Simulation summary

Calculations on a free-standing (110) film of 7 cation layers cut from monoclinic (P21/c) Hf0.5Zr0.5O2 (Hf and Zr in alternate planes, bare) with r2SCAN+rVV10 (remark: not checked against measurements) yield a mean nearest-neighbor cation–anion distance in cation layer 1 from the face with higher E<sub>vac</sub> of 2.039 Å, a mean nearest-neighbor cation–anion distance in cation layer 2 from the face with higher E<sub>vac</sub> of 2.146 Å, a mean nearest-neighbor cation–anion distance in cation layer 3 from the face with higher E<sub>vac</sub> of 2.133 Å, a mean nearest-neighbor cation–anion distance in cation layer 4 from the face with higher E<sub>vac</sub> of 2.133 Å, a mean nearest-neighbor cation–anion distance in cation layer 5 from the face with higher E<sub>vac</sub> of 2.127 Å and a mean nearest-neighbor cation–anion distance in cation layer 6 from the face with higher E<sub>vac</sub> of 2.130 Å.
Calculations on a slab model of the orthorhombic Pca21 ZrO<sub>2</sub> (011) surface (free-standing, 8 cation layers) (polar c axis, 1×2 supercell, 1 OH⁻ adsorbed on the positive surface and as many H⁺ on the negative surface per 76 Å² cell) with r2SCAN+rVV10 (remark: not checked against measurements) yield an average bond length in cation layer 1 from the positive polar surface of 2.108 Å, an average bond length in cation layer 2 from the positive polar surface of 2.150 Å, an average bond length in cation layer 3 from the positive polar surface of 2.126 Å, an average bond length in cation layer 4 from the positive polar surface of 2.138 Å, an average bond length in cation layer 5 from the positive polar surface of 2.129 Å and an average bond length in cation layer 6 from the positive polar surface of 2.137 Å.
With r2SCAN+rVV10, we obtain for an unsupported 6-cation-layer HfO<sub>2</sub> (001) slab cleaved from the tetragonal P42/nmc phase (indexed with a = 3.6 Å, b = 3.6 Å, c = 5.2 Å, (1×2) surface cell, unpassivated) (remark: not checked against measurements; it may have no barrier to the lower form; only metastable) a mean metal–ligand bond distance ⟨d⟩ in metal layer 1 numbered from the surface and averaged over the two faces of 2.042 Å, a mean metal–ligand bond distance ⟨d⟩ in metal layer 2 numbered from the surface and averaged over the two faces of 2.104 Å and a mean metal–ligand bond distance ⟨d⟩ in metal layer 3 numbered from the surface and averaged over the two faces of 2.124 Å.